{"formula": "BiNbMo₄O₁₆", "sg": "Pma2", "xc": "r²SCAN", "V/N [A^3/atom]": 13.6}
{"formula": "In₂TeO₆", "sg": "P4₂/mnm", "xc": "r²SCAN", "enthalpy of formation [eV/atom]": -1.56}
{"formula": "TiGa₃", "sg": "I4/mmm", "xc": "r²SCAN", "enthalpy of formation [eV/atom]": -0.39}
{"formula": "LiPdH₃", "sg": "Pm3̄m", "xc": "GGA-PBEsol", "bulk elastic modulus [GPa]": 95}